DFT results

Crystal & Space group & Case & lab value & Theory & Computed band-gap energy [eV] \\
\hline
Cs2AuCuO2 & C2/m & - & - & r2SCANh & 2.03 \\
(110)-oriented cubic OsRhAl₂ surface & #225 & slab thickness = 8.4 Å & - & r2SCAN+SOC & 0.00 \\
monoclinic Mg₂SnGeN₄ & #7 & - & - & PBEsol & 1.80 \\
B1 ZnO & - & - & ZnO (P63mc): band gap = 3.44 eV (0 K) & HSE06 & 2.42 \\
(110)-oriented B2 RuTi surface & #221 & slab thickness = 8.6 Å & bulk RuTi (B2, Pm-3m): band gap = 0 eV (a metal, no gap) & BLYP & 0.00 \\
Fe5Rh2Pd3 & P4/mmm & - & - & PBE & 0.00 \\
orthorhombic BaSrHfPbO₆ & #47 & - & - & HSE06@PBE & 3.30 \\
hexagonal close-packed Ti & - & - & band gap = 0 eV (a metal, no gap) & r2SCAN & 0.00 \\
Na4SiGeO6 & Cm & - & - & PBEsol+D3(BJ) & 3.17 \\
trigonal TlIn₂P₃ & #156 & - & - & HSEsol & 0.59 \\
monoclinic Zn₄CdS₃Se₂ & #8 & - & - & PBE & 1.32 \\
TaN & - & (112̄0)-oriented slab, ~7 Å thick, outermost Ta replaced by W & - & HSEsol & 0.00 \\